Q: What does HSE give for TaNb2WMo4 [P2/m, no. 10]?
A: The mean atomic volume is 16.2 Å3/atom.